compound	space group	case	lab value	functional	remark	result
In3GaP3Sb	Cm	-	-	DFT (PBEsol)	-	shear modulus (Hill average) 29.95 GPa; Young's modulus (Hill average) 77.15 GPa; Poisson's ratio (Hill average) 0.288; Vickers hardness (empirical estimate) 4.523 GPa; longitudinal speed of sound in a polycrystal 4.478 km/s; transverse speed of sound in a polycrystal 2.444 km/s
RbAlAsH	P63mc	-	-	MACE-MPA-0+D3(BJ) (machine-learned potential)	-	shear modulus (Hill average) 21.22 GPa; Young's modulus (Hill average) 53.76 GPa; elastic constant C11 74.72 GPa; elastic constant C12 36.28 GPa; elastic constant C13 19.52 GPa; elastic constant C33 55.06 GPa
V2GaO6	C2/m	-	-	SevenNet-l3i5 (machine-learned potential)	-	shear modulus (Hill average) 47.21 GPa; Young's modulus (Hill average) 125.5 GPa; Poisson's ratio (Hill average) 0.329; longitudinal speed of sound in a polycrystal 6.428 km/s; transverse speed of sound in a polycrystal 3.244 km/s; elastic Debye temperature 486.8 K
MnNi6Mg	P-6m2	-	-	PET-OMat-S (machine-learned potential)	-	shear modulus (Hill average) 68.33 GPa; Young's modulus (Hill average) 177.4 GPa; elastic constant C11 243.2 GPa; elastic constant C12 112.4 GPa; elastic constant C13 78.86 GPa; elastic constant C33 291.6 GPa
Hf6CuTeSe	P-6	-	-	SevenNet-l3i5 (machine-learned potential)	-	shear modulus (Hill average) 35.43 GPa; Young's modulus (Hill average) 95.54 GPa; elastic constant C11 138.8 GPa; elastic constant C12 84.69 GPa; elastic constant C13 88.94 GPa; elastic constant C33 142.4 GPa
TlRbLa2O4	P-6m2	-	-	DFT (r2SCAN)	-	shear modulus (Hill average) 28.46 GPa; Young's modulus (Hill average) 75.81 GPa; elastic constant C11 152.5 GPa; elastic constant C12 72.79 GPa; elastic constant C13 38.00 GPa
Zr2RhCu3Al2	P3m1	-	-	PET-OMat-S (machine-learned potential)	-	shear modulus (Hill average) 54.46 GPa; Young's modulus (Hill average) 143.6 GPa; elastic constant C11 206.8 GPa; elastic constant C12 99.23 GPa; elastic constant C13 89.08 GPa; elastic constant C33 219.5 GPa
Mg3La2O6	R3m	-	-	DFT (PBEsol)	doubtful: the cell is unstable against strain in DFT	shear modulus (Hill average) 21.91 GPa; Young's modulus (Hill average) 61.40 GPa; elastic constant C11 136.7 GPa; elastic constant C12 90.08 GPa; elastic constant C13 76.83 GPa; elastic constant C33 173.1 GPa
NaAg2LaP2	P-3m1	-	-	PET-OMAD-S (machine-learned potential)	-	shear modulus (Hill average) 32.82 GPa; Young's modulus (Hill average) 80.33 GPa; elastic constant C11 148.7 GPa; elastic constant C12 41.92 GPa; elastic constant C13 22.04 GPa; elastic constant C33 45.37 GPa
Sr2Cu6Sn	C2/m	-	-	PET-OMat-S (machine-learned potential)	-	shear modulus (Hill average) 23.60 GPa; Young's modulus (Hill average) 62.56 GPa; Poisson's ratio (Hill average) 0.325; longitudinal speed of sound in a polycrystal 3.733 km/s; transverse speed of sound in a polycrystal 1.900 km/s; elastic Debye temperature 237.3 K
Rb2TiClBr5	I4mm	-	-	DFT (PBEsol)	-	shear modulus (Hill average) 6.71 GPa; Young's modulus (Hill average) 17.20 GPa; elastic constant C11 23.47 GPa; elastic constant C12 5.76 GPa; elastic constant C13 10.25 GPa
Ca4ZnSn2	R-3m	-	-	PET-OMat-S (machine-learned potential)	-	shear modulus (Hill average) 23.09 GPa; Young's modulus (Hill average) 55.74 GPa; elastic constant C11 63.33 GPa; elastic constant C12 16.25 GPa; elastic constant C13 16.16 GPa; elastic constant C33 61.66 GPa
Cs2MgPb	Cmcm	-	-	DFT (r2SCAN)	-	shear modulus (Hill average) 4.77 GPa; Young's modulus (Hill average) 12.47 GPa; Poisson's ratio (Hill average) 0.308; longitudinal speed of sound in a polycrystal 2.018 km/s; transverse speed of sound in a polycrystal 1.064 km/s
SnGeSi3	Imm2	-	-	PET-OMat-S (machine-learned potential)	-	shear modulus (Hill average) 44.14 GPa; Young's modulus (Hill average) 108.4 GPa; Poisson's ratio (Hill average) 0.228; Vickers hardness (empirical estimate) 6.665 GPa; longitudinal speed of sound in a polycrystal 5.707 km/s; transverse speed of sound in a polycrystal 3.387 km/s
Ba2ZnMg	Imm2	-	-	PET-OMat-S (machine-learned potential)	-	shear modulus (Hill average) 9.16 GPa; Young's modulus (Hill average) 23.39 GPa; Poisson's ratio (Hill average) 0.277; longitudinal speed of sound in a polycrystal 2.680 km/s; transverse speed of sound in a polycrystal 1.488 km/s; elastic Debye temperature 148.7 K
Sr2MgI6	C2/m	-	-	PET-MAD-S 1.6+D3(BJ) (machine-learned potential)	-	shear modulus (Hill average) 5.99 GPa; Young's modulus (Hill average) 15.54 GPa; Poisson's ratio (Hill average) 0.296
Na2H2Te	C2/c	-	-	DFT (r2SCAN)	-	shear modulus (Hill average) 9.43 GPa; Young's modulus (Hill average) 24.51 GPa; Poisson's ratio (Hill average) 0.300; longitudinal speed of sound in a polycrystal 3.365 km/s; transverse speed of sound in a polycrystal 1.799 km/s
Ni5Cu2Al7	Cmmm	-	-	PET-OMat-S (machine-learned potential)	-	shear modulus (Hill average) 65.92 GPa; Young's modulus (Hill average) 171.9 GPa; Poisson's ratio (Hill average) 0.304; longitudinal speed of sound in a polycrystal 6.312 km/s; transverse speed of sound in a polycrystal 3.352 km/s; elastic Debye temperature 482.8 K
CdHg4Te5	I-4	-	Hg0.8Cd0.2Te (alloy, F-43m): Young's modulus = 48.1 GPa (single crystal, (111) face, Bridgman-grown)	PET-OMAD-S (machine-learned potential)	-	shear modulus (Hill average) 9.72 GPa; Young's modulus (Hill average) 26.88 GPa; elastic constant C11 48.21 GPa; elastic constant C12 30.91 GPa; elastic constant C13 35.00 GPa; elastic constant C33 44.39 GPa
CsAuZnSe2	Cmme	-	-	MACE-MPA-0 (machine-learned potential)	-	shear modulus (Hill average) 7.89 GPa; Young's modulus (Hill average) 20.47 GPa; Poisson's ratio (Hill average) 0.297; longitudinal speed of sound in a polycrystal 2.160 km/s; transverse speed of sound in a polycrystal 1.161 km/s; elastic Debye temperature 122.4 K
rock-salt YO	-	-	-	PET-OMat-S (machine-learned potential)	-	shear modulus (Hill average) 83.34 GPa; Young's modulus (Hill average) 204.2 GPa; elastic constant C11 285.3 GPa; elastic constant C12 42.90 GPa; elastic constant C44 64.60 GPa; Poisson's ratio (Hill average) 0.225
KTlBiH	P3m1	on the lattice of KInBiH	-	DFT (PBEsol)	-	shear modulus (Hill average) 10.43 GPa; Young's modulus (Hill average) 26.69 GPa; elastic constant C11 54.55 GPa; elastic constant C12 24.69 GPa; elastic constant C13 11.48 GPa; elastic constant C33 16.71 GPa
Mn2AgSnS4	I-4	-	-	MACE-MPA-0 (machine-learned potential)	-	shear modulus (Hill average) 7.81 GPa; Young's modulus (Hill average) 22.24 GPa; Poisson's ratio (Hill average) 0.423; longitudinal speed of sound in a polycrystal 3.805 km/s; transverse speed of sound in a polycrystal 1.387 km/s; elastic Debye temperature 163.2 K
Cd2HgS2Te	I-4m2	-	-	PET-OMat-S (machine-learned potential)	-	shear modulus (Hill average) 14.76 GPa; Young's modulus (Hill average) 39.90 GPa; elastic constant C11 74.05 GPa; elastic constant C12 24.71 GPa; elastic constant C13 38.29 GPa; elastic constant C33 54.79 GPa
Mn5Fe3	Cmmm	-	-	MEAM (force field)	-	shear modulus (Hill average) 44.09 GPa; Young's modulus (Hill average) 120.3 GPa; Poisson's ratio (Hill average) 0.365; longitudinal speed of sound in a polycrystal 5.243 km/s; transverse speed of sound in a polycrystal 2.420 km/s; elastic Debye temperature 352.6 K
C2N2Se3	Pnma	-	-	r²SCAN+D3(BJ)	-	shear modulus (Hill average) 6.46 GPa; Young's modulus (Hill average) 16.50 GPa; Poisson's ratio (Hill average) 0.276
ZrAl2N	Cmmm	-	-	PET-OMAD-S (machine-learned potential)	-	shear modulus (Hill average) 54.87 GPa; Young's modulus (Hill average) 145.3 GPa; Poisson's ratio (Hill average) 0.325; longitudinal speed of sound in a polycrystal 6.644 km/s; transverse speed of sound in a polycrystal 3.386 km/s; elastic Debye temperature 470.8 K
Sn7SSe5Te	R3m	-	-	PET-OMAD-S (machine-learned potential)	-	shear modulus (Hill average) 23.35 GPa; Young's modulus (Hill average) 61.26 GPa; elastic constant C11 85.13 GPa; elastic constant C12 31.27 GPa; elastic constant C13 46.62 GPa; elastic constant C33 67.99 GPa
Ti2Ag2ZnF14	C2/m	-	-	SevenNet-l3i5 (machine-learned potential)	-	shear modulus (Hill average) 26.20 GPa; Young's modulus (Hill average) 70.31 GPa; Poisson's ratio (Hill average) 0.342; longitudinal speed of sound in a polycrystal 5.208 km/s; transverse speed of sound in a polycrystal 2.554 km/s; elastic Debye temperature 354.4 K
Pd3CoPtNi7	Pmm2	-	-	EAM (force field)	-	shear modulus (Hill average) 57.86 GPa; Young's modulus (Hill average) 155.7 GPa; Poisson's ratio (Hill average) 0.346; longitudinal speed of sound in a polycrystal 4.709 km/s; transverse speed of sound in a polycrystal 2.287 km/s; elastic Debye temperature 331.3 K
HfTi2Si3	C2/c	-	-	PET-OMat-S (machine-learned potential)	-	shear modulus (Hill average) 87.52 GPa; Young's modulus (Hill average) 219.2 GPa; energy relative to the C2 order -0.648 meV/atom; Poisson's ratio (Hill average) 0.253; longitudinal speed of sound in a polycrystal 6.481 km/s; transverse speed of sound in a polycrystal 3.729 km/s
CoPtNi2Ag4	I4mm	-	-	hybrid DFT (HSE06)	doubtful	shear modulus (Hill average) 39.57 GPa; Young's modulus (Hill average) 106.5 GPa; elastic constant C11 142.4 GPa; elastic constant C12 111.1 GPa; elastic constant C13 96.86 GPa; elastic constant C33 143.6 GPa